SrMg2N2 (space group P-3m1), N vacancy by r2SCAN with HSE06 band edges (remark: further charges may be stable) → emission linewidth at room temperature for electron capture by the +2 charge state 0.47 eV
6H-silicon carbide (space group P63mc), point defect N_{C}, 2a (0, 0, 0.37) by HSE06 (remark: further charges may be stable) → E(+/0) - E_VBM 2.83 eV, E_CBM - E(+/0) 0.08 eV; vs measured: SiC (6H, P63mc): defect level below the conduction band = 142 meV (for N, donor, k2 site), defect level below the conduction band = 100 meV, or 0.1 eV (for N, donor, approximate)
Mg2Ni3Rh (space group R-3m), (10-11) surface, ending in half a plane of Ni over Mg by r2SCAN → mean of the two principal surface stresses (tension positive) 1.5 N/m
NaGdO2 (space group I41/amd), (101) surface plane, Na termination above O by r2SCAN → theoretical Eg,surf 3.74 eV
SrCuSn2 (space group Cmcm), indium dissolved at low concentration by r2SCAN (remark: it replaces Sn; with a chemical potential of -0.27 eV for the replaced atom) → impurity solution energy relative to its pure element -0.24 eV
nickel niobate (NiNb2O6) (space group P42/mnm), (100) surface plane, 3 O termination above NiNb2 by r2SCAN+U → E − E_VBM of occupied surface states 0.29 eV, mean of the two principal surface stresses (tension positive) -0.2 N/m
ScSbS3 (space group P21/m) by r2SCAN+rVV10 → theoretical Eg (1L) 1.06 eV, theoretical smallest direct gap of the isolated layer 1.39 eV, theoretical Eg (monolayer, with SOC) 1.04 eV
MgCr0.25Mo0.75O4 (space group C2/m), disordered solid solution by r2SCAN → E_form -2.43 eV/atom
barium tetrafluoroborate (Ba(BF4)2) (space group C2/m) by r2SCAN with HSE06 band edges (remark: only lower bounds) → p-type Fermi-level pinning energy relative to the valence band maximum 1.02 eV, n-type doping limit below the CBM 2.57 eV
KAsOF4 (space group P21/c), (11-1) surface plane, F (out of 3 F) termination above 2 F (out of 3 F) and O, from the bulk band edges by r2SCAN → conduction band minimum below the vacuum level 3.67 eV
Ca2Ge7O16 (space group P-4b2), (100) surface plane, O termination above O and Ge by r2SCAN → E_surf 1.41 J/m^2
thallium nickelate (TlNiO3) (space group Pnma), (100) surface plane, 2 O termination above TlO by r2SCAN → atom-projected moment m of the Ni atoms closest to the surface 0.92 μB
monoclinic HfO2 (space group P21/c), N on O's site next to S on O's site by r2SCAN (remark: the host may rearrange around N_O–S_O(+3); a level of N_O–S_O may be missing) → E(3+/+) - E_VBM 1.03 eV
AgTaS3 (space group Cmcm), point defect V_{S}, at (0, 0.33, 0.57), Wyckoff 8f, defect E_form minimized over allowed chemical potentials by r2SCAN with HSE06 band edges (remark: further charges may be stable) → defect formation energy E^f for a mid-gap Fermi level 0.85 eV
Mn2TiV3(PO4)6 (space group R3) by r2SCAN → volume per atom 12.2 Å³/atom
ordered Mg0.25Hg0.75Te (space group Pmn21), (110) surface plane, HgTe termination above HgTe, HgTe and MgTe, from the bulk band edges by HSE06 → IP 5.52 eV